DFT results

| Crystal | Symmetry | Case | Theory | Remark | Result |
|---|---|---|---|---|---|
| [Fe(NH3)4(H2O)2]³⁺ + NH3 ⇌ [Fe(NH3)5(H2O)]³⁺ + H2O in water | - | - | PBE0-D3(BJ)/SMD//B3LYP-D4 with no outer waters | the same calculation in ωB97M-V/SMD missed its lab check; the method's mean absolute error on like measurements is 8.8 log units | log10 of the complex formation constant at 25 °C 0.5 |
| IrAl | Pm-3m | free-standing 0.43 nm thick (111) film, 5 atomic layers, both faces Al-terminated | r2SCAN meta-GGA | - | density of states at the Fermi level 0.833 states/(eV atom) |
| amorphous In-Ga-Zn oxide (In:Ga:Zn = 2:1:2) | - | Zn atom (bonded to 4 O; 3.98 Å from the defect) at an O vacancy holding two H (charge +2; as one H on metal and a hydroxyl; the missing O was bonded to 3 In and 1 Ga; nearest metals Ga at 1.8 Å, In at 2.3 Å, In at 2.5 Å, In at 2.5 Å and Ga at 3.6 Å) | HSE06 on r2SCAN geometries | such values missed their lab check; a learned potential made the glass | ⁶⁷Zn C_Q 23.1 MHz |
| RuAl(110) (clean surface) | - | surface Ru atom (bonded to 6 Al and 4 Ru, and to C and Al of the adsorbate; 0.2 Å above the adsorbate-free surface's top heavy atom) beside intact adsorbed AlMe2Cl, surface coverage 1.00 nm⁻² | RPBE ΔSCF on r2SCAN+rVV10 geometries | its lab check passed, but had no case like this; its calibration, in a metal, may not carry over; at best metastable, as a reacted form is lower | Ru 3d5/2 XPS peak position on a Fermi-referenced binding-energy scale calibrated with one measured line 278.94 eV |
| Ta2O5 (amorphous) | - | reaction Ta-O + H2O → Ta-OH + H-O of one molecule with one Ta-O bond, for one 2.06 Å Ta–O bond chosen for its low-energy transition state, attacked Ta coordinated by 5 O, leaving O by 2 Ta, Ta–O–Ta angle 139° | r2SCAN on r2SCAN+rVV10 geometries | the same calculation in r2SCAN+rVV10 missed its lab check on reaction energies; a learned potential made the glass; other bonds change too; the search is unsure in glasses with a metal; the attacked bond doesn't fully break | ΔEr with respect to the isolated gas molecule and the empty glass host (exothermic if < 0) -0.31 eV |
| •Si≡Si3 defect near the SiO2/Si(001) interface in model 3 | - | 0.9 Å from interface 2 on the Si side | HSE06 hybrid DFT | one site in one model | net spin moment, q = -1 0.00 Bohr magnetons; minimum bond length at the Si atom (Si–Si bond), charge state -1 2.379 Å; IAO charge on the silicon atom (q = -1) -0.29 e |
| first transition state in the aqueous cleavage of the Si-Si bond of SiH2(OH)-Si(SiH3)2GeH3 (a cluster model of SiGe) by F⁻ | - | 3 further explicit waters, etchant at 1 mol/L, associative path; at this point: Si-F forms | B3LYP-D4/C-PCM | - | d(Si–Si) for the bond to the leaving group 2.350 Å; modulus of the imaginary frequency ωi 97 1/cm; length of the forming Si–F bond 2.133 Å; angle of the bond being formed to the leaving-group bond 83 deg |
| 4H-SiC | - | nitrogen-boron pair (N_C–B_C), most stable configuration of each charge state | DD-r2SCAN | not checked against measurements | lowest principal value of the elastic dipole tensor for q = +1, EF = E_VBM (positive = expansive) -2.2 eV; intermediate principal value of the elastic dipole tensor (positive = expansive) for charge state +1, Fermi level at the VBM 2.8 eV; maximum principal elastic dipole, charge +1, EF − E_VBM = 0 (positive for expansion) 7.8 eV |
| amorphous Si3N4 with 4.3 NH2 and 4.3 NH per 100 Å² of surface | - | reaction N-H* + MoO2(acac)2 → N-MoO2(acac)* + Hacac (MoO2(acac)2 = bis(acetylacetonato)dioxomolybdenum) at a full inhibitor layer of acetic acid (bound by AcOH + NH2* → C2H3O2* + NH3; 4.3 per nm²), A = 1.16 nm² per cell | ωB97M-V//r2SCAN+rVV10 | not checked against measurements; its edge-sharing tetrahedra may be unusually reactive; one patch of a glass that a learned potential made; the slab has a lower form | energy change of reaction from isolated reactants to adsorbed products -0.06 eV; reaction energy from the separated reactants to the separated products -0.03 eV |
| gas-phase dissociative electron attachment e⁻ + FeCp(OH) → Fe(OH)⁻ + Cp | - | - | r2SCAN-D4//ωB97X-D3(BJ) | not checked against measurements | reaction threshold energy from thermochemistry at 0 K 2.41 eV |
| amorphous In-Ga-Zn oxide (In:Ga:Zn = 2:2:1) | - | In atom (bonded to 6 O at 2.10 to 2.29 Å), defect-free, quenched sample 1 | r2SCAN with semicore states | such values missed their lab check, which had only other elements; a learned potential made the glass | ¹¹⁵In quadrupolar coupling constant C_Q -244 MHz |
| standard-density a-SiO2 network prepared by the bond-switch technique | - | one Ar atom, most favorable site in one cell, center to nearest glass atom 3.22 Å before insertion, shortest contact after insertion 3.24 Å for Ar–O | PBE0-D3(BJ) on r2SCAN+rVV10 geometries | not checked against measurements; the glass is a bond-switching model | incorporation energy relative to the isolated gas species (negative if bound) -0.23 eV |
| (100) crystal face of the δ form of ZnCl2 | - | ligand transfer Cl* + HCOOH → HCOO* + HCl, which hands HCOO to a top Zn atom (originally bonded to 4 Cl), surface area of 1.82 nm² per cell | RPBE//r2SCAN+rVV10 | r2SCAN+rVV10 missed its lab check on barriers; a lower path may exist | forward activation barrier starting from the adsorbed reactant 1.39 eV; transition-state energy relative to the separated reactants 1.50 eV; transition-state energy relative to the adsorbed products 1.04 eV; Ea,overall (largest rise from any state to a later one, incl. desorption) 1.50 eV |
| the gas-phase dissociative ionization e⁻ + ClO → O + Cl⁺ + 2 e⁻ | - | - | PBE0-D3(BJ)//ωB97X-D3(BJ) | not checked against measurements | reaction threshold energy from thermochemistry at 0 K 15.79 eV |
| ZrO2:Mg (Pca2₁, 3.12% cation-site substitution, 1.56% of O sites vacant for charge balance) | - | (111)-oriented film, ε = 0% (biaxial), one Zr31MgO63 special quasirandom structure, monodomain, x1 along the long cell axis, x3 along P referenced to fluorite | DFT-LDA | not checked against measurements | stiffness coefficient C44 80 GPa; stiffness coefficient C55 83 GPa; stiffness coefficient C66 118 GPa |
| NiSi2 | Fm-3m | free-standing 1.26 nm thick (100) film, 9 atomic layers, both faces Si-terminated | RPBE on rescaled r2SCAN geometries | - | density of states at the Fermi level 0.400 states/(eV atom) |
| α-Al2O3 | - | substitutional antimony impurity at the aluminum site (Sb_Al), charge -3, spin 1/2, about C1 symmetry, nucleus: O with 3 Al at 1.77 to 1.92 Å and 1 Sb at 2.12 Å, 2.12 Å from the atom with the most spin | HSE06 hybrid DFT | this charge is never the stable one | local p-channel spin population (PAW-sphere projection) 0.025 electrons |
| unsupported 8-cation-layer Hf0.5Zr0.5O2 (210) slab cleaved from the antipolar Pbca phase | - | indices defined for lattice constants 10.0, 5.2, 5.1 Å, hafnium and zirconium occupying alternate planes, nothing adsorbed | r2SCAN+rVV10 | not checked against measurements | mean d(M–O_2c) on the higher-E_vac face 1.99 Å; average net Bader charge of O with 2 cation neighbors at the face with the higher E_vac -1.26 e; mean d(M–O_3c) on the higher-E_vac face 2.11 Å; average net Bader charge of O with 3 cation neighbors at the face with the higher E_vac -1.31 e |
| a-InGaZnO4 | - | O atom (bonded to 1 In, 1 Ga and 1 Zn; 3.12 Å from the defect) at an O vacancy holding one H (charge +1; as H on metal; the missing O was bonded to 3 In and 1 Zn; nearest metals Zn at 2.1 Å, In at 2.1 Å, In at 2.6 Å, In at 2.8 Å and Ga at 3.0 Å) | r2SCAN meta-GGA | such values missed their lab check; a learned potential made the glass; the structure isn't a minimum in HSE06 | oxygen-17 quadrupolar coupling C_Q 4.95 MHz; electric field gradient asymmetry parameter 0.38 |
| GaN | P63mc | wurtzite-type, sheared along [-12-10] on (10-11) with the remaining stresses relaxed to zero | r2SCAN meta-GGA | this method missed its lab check | τ_ideal (true shear stress, first peak) 24.1 GPa; normalized ideal shear strength τ_max/G 0.221 |
| gas-phase dissociation CoCl2(SMe2) → CoCl2 + Me2S | - | - | ωB97M-V//ωB97X-D3(BJ) | not checked against measurements | bond dissociation energy D_0 0.97 eV |
| Bi segregant at the Al-terminated Cu(111)/α-Al2O3(0001) coincidence interface | - | area per solute 0.72 nm², supercell with 13:4 surface cells, rotation angle 13.9°, in-plane strains in Al2O3 of -4.2% and -4.2% | r2SCAN meta-GGA | not checked against measurements; an idealized interface, with no sites tried inside the Al2O3; the cell's two interfaces act on each other across the thin layer | minimum segregation energy over all sites, relative to a substitutional site in bulk Cu (negative if bound) -1.48 eV |
| Li + Nb system (two neutral atoms in free space) | - | lowest electronic state found, relative to the separated-atom limit | scalar-relativistic MP2 | not checked against measurements | interaction energy at a separation of 0.8 Å 67.11 eV; interaction energy at a separation of 0.9 Å 42.99 eV; interaction energy at a separation of 1 Å 27.50 eV; interaction energy at a separation of 1.1 Å 17.61 eV; interaction energy at a separation of 1.2 Å 11.39 eV; interaction energy at a separation of 1.3 Å 7.554 eV |
| InGaZnO4 (R3m) with Nb on 6.25% of the Ga sites (7.7×10²⁰ cm⁻³) | - | crystal with Ga and Zn in separate layers, periodic array of neutral dopants, at the undoped r2SCAN lattice, site symmetry m, no spin-orbit coupling | r2SCAN meta-GGA | not checked against measurements; another form is close in energy, and other methods may prefer it | magnetic moment per dopant atom 0.89 Bohr magnetons; site-projected magnetic moment of Nb 0.68 Bohr magnetons; magnetic moment on the neighbours of Nb 0.04 Bohr magnetons |
| PdGa5 | I4/mcm | r2SCAN-optimized geometry | HSE06 + Boltzmann transport with a constant relaxation time | the same calculation in r2SCAN missed its lab check on Hall coefficients for a constant mean free path; so anisotropic that a polycrystal's value can lie far from the mean | 295 K ordinary Hall coeff. (low field, B along a, − for electrons, + for holes) 4.58 ×10⁻¹⁰ m³/C; weak-field ordinary Hall constant at 295 K for a c-axis field (positive if hole-like) 4.86 ×10⁻¹⁰ m³/C; orientation-averaged normal Hall coefficient at 295 K (low field, negative for n-type conduction) 4.67 ×10⁻¹⁰ m³/C |
| gas-phase dissociative electron attachment e⁻ + GeCpCl3 → GeCpCl2 + Cl⁻ | - | - | r2SCAN-D4//ωB97X-D3(BJ) | not checked against measurements | reaction threshold energy from thermochemistry at 0 K 0.25 eV |
| clean Mo(110) | - | reaction AcOH → C2H3O* + O* + H* (in which further bonds part too; AcOH = acetic acid), A = 1.12 nm² per cell | optB88-vdW//r2SCAN+rVV10 | r2SCAN+rVV10 missed its lab check on barriers | transition-state energy relative to the separated reactants -1.19 eV |
| gas-phase GeS homolysis to Ge and S | - | - | ωB97M-V//ωB97X-D3(BJ) | not checked against measurements; an atom's spin-orbit lowering may be too small | bond dissociation energy D_0 5.57 eV |
| LiF(100) | - | reaction Li(NMe2)* → Li vacancy + Li(NMe2)(g) at a top Li atom (originally bonded to 5 F), surface area of 1.18 nm² per cell | ωB97M-V//r2SCAN+rVV10 | not checked against measurements | etch product desorption energy 2.86 eV |
| an isolated pair of neutral O and Tl atoms | - | lowest electronic state found, spin-unrestricted | scalar-relativistic r2SCAN | - | net number of unpaired spins at a separation of 1.8 Å 1 |
| gas-phase dissociative ionization e⁻ + IrCp(CO)(NH3) → IrCp(CO) + NH3⁺ + 2 e⁻ | - | - | r2SCAN-D4//ωB97X-D3(BJ) | not checked against measurements; a ground state's spin is unsure | reaction threshold energy from thermochemistry at 0 K 11.36 eV |
| Al + Sn system (two neutral atoms in free space) | - | lowest-energy electronic solution found, classical scattering integral over the repulsive part of the pair potential, energy as ECM | scalar-relativistic CCSD(T) | not checked against measurements; the basis may hold a barely bound electron too tightly | transport cross-section σtr at E = 3000 eV 0.558 Å² |